DFT results

triclinic Ag₄Ga₄Se₇S [P1]
functional: GGA-PBEsol
formation energy: -0.42 eV/atom

trigonal LaAuZnAs₂(11-20) [P3m1], thickness t = 8.6 Å
functional: HSE06
ionization potential: 4.07 eV

rhombohedral Ca₂RuZn₃ [R-3m], substitutional lanthanum impurity at the calcium site (La_{Ca}), 1 of 8 replaced
functional: SG4
substitution energy: -0.17 eV

rhombohedral TaMo₇(10-10) [R-3m], thickness t = 3.9 Å
functional: HSE12s
calculated band gap: 0.00 eV

trigonal Mg₃Cd₂ZnSe₆ [P3m1], substitutional bismuth impurity at the selenium site (Bi_{Se}) (next to 1 Mg and 3 Zn), 1 of 24 replaced
functional: LDA+U
remark: doubtful: the moment doesn't fit the electron count, so bands are partly filled on this k-mesh
net spin moment of the cell: 0.556 μB
largest spin moment on one atom: 0.215 μB

CdBi2 [I4122], Ag substituting for Cd, 1 in 8
functional: SOGGA
density of states within about 0.4 eV of the Fermi level: 0.438 states/eV per atom

monoclinic Y₈Zn₂In(110) [C2/m], thickness t = 14.4 Å
functional: r²SCAN
mean distance to the nearest neighbour: 3.009 Å
distance between the film's outermost nuclei: 14.01 Å
shortest distance between two atoms: 2.816 Å

RbLiSe [P4/nmm], (100) surface, 16.0 Å film
functional: GGA-PBEsol
electron affinity: 1.86 eV

monoclinic Ga₆PAs₅(100) [C2], thickness t = 6.0 Å
functional: GGA-PBEsol
surface energy: 0.74 J/m2

orthorhombic InCrO₃(001) [Pnma], thickness t = 10.3 Å
functional: HISS
remark: not the ground state
calculated band gap: 3.45 eV

rhombohedral Co₂AgAl₄ [R-3m], neutral silver antisite on the cobalt site (Ag_{Co}), periodic cell with 28 atoms
functional: r²SCAN
mean outward shift of the defect site's first shell of neighbours: 0.130 Å
largest shift of a host atom: 0.140 Å

orthorhombic BaAu₂SnS₄ [C222₁]
functional: r²SCANh
calculated widest gap near the Fermi level: 1.753 eV
calculated gap between filled and empty levels: 1.753 eV

hexagonal Mg₆PtGa₂ [P-62m]
functional: LDA
remark: doubtful: it includes the strain energy of another functional's geometry
formation energy: -0.35 eV/atom

NaRaIrH6 [F-43m], (110) surface, 5.6 Å film
functional: HSE06
surface energy: 0.33 J/m2

cubic Cs₂LiCoC₆N₆ [Fm-3m], neutral nitrogen antisite on the carbon site (N_{C}), periodic cell with 32 atoms
functional: r²SCAN
mean outward shift of the defect site's first shell of neighbours: 0.336 Å
largest shift of a host atom: 0.822 Å

monoclinic Au₂CuSn₄(001) [C2/m], thickness t = 11.7 Å
functional: HSE06
work function: 4.33 eV

rhombohedral Li₂PbGeCl₆ [R3]
functional: TASK
calculated widest gap near the Fermi level: 5.120 eV
calculated gap between filled and empty levels: 5.120 eV

tetragonal CdZnTe₂ [P-4m2], neutral oxygen in an interstitial position (Oᵢ), vs. pure elements, 32 atoms/cell
functional: r²SCAN+D3(BJ)
formation energy: -0.43 eV

monoclinic Hf₃TiTa₄Cr₄ [P2/m]
functional: r²SCAN
calculated band gap: 0.00 eV

orthorhombic Ta₅W₆Mo(001) [Immm], thickness t = 13.5 Å
functional: HSE06
work function: 4.88 eV

tetragonal VW₂Si₆(110) [I4/mmm], thickness t = 9.0 Å
functional: r²SCAN+SOC
surface energy: 2.34 J/m2

orthorhombic AuAsTe(010) [Pnma], thickness t = 9.0 Å
functional: SevenNet-l3i5 (machine-learned potential)
surface energy: 0.08 J/m2

Si7C5Ge2 [Imm2], neutral Si vacancy (site 3 of 4), 28-atom cell, from the pure elements
functional: MACE-MPA-0 (machine-learned potential)
formation energy: 0.59 eV

monoclinic BaAgAsTe₃ [P2₁/m]
functional: HSE06
formation energy: -0.68 eV/atom